| Compound | Symmetry | Functional | Energy of formation [eV per atom] |
|---|---|---|---|
| RbKNa2SeS | Imm2 | MACE-MPA-0 (machine-learned potential) | -1.09 |
| Cs2KOI | P4/mmm | SevenNet-l3i5 (machine-learned potential) | -1.27 |
| Sn<sub>5</sub>GeSi<sub>3</sub>C | Cm | r2SCAN | 0.33 |
| HgZn<sub>4</sub>MgSe<sub>4</sub>Te<sub>2</sub> | Cm | SevenNet-l3i5 (machine-learned potential) | -0.62 |
| Pt<sub>2</sub>AsP<sub>3</sub> | P2<sub>1</sub> | PET-OMAD-S (machine-learned potential) | -0.70 |
| Ca<sub>2</sub>S<sub>5</sub>O | C2 | HSE06 | -1.05 |
| InV<sub>2</sub> | I4/mmm | PET-MAD-S 1.6 (machine-learned potential) | 0.02 |
| MgHN | Ama2 | PET-MAD-S 1.6 (machine-learned potential) | -0.72 |